Simulation summary

ordered Ge₀.₂₅Si₀.₇₅ [Pm, monoclinic] / DFT-PBE / shortest distance from Ge to its first shell of neighbours: 2.411 Å / longest distance from Ge to its first shell of neighbours: 2.461 Å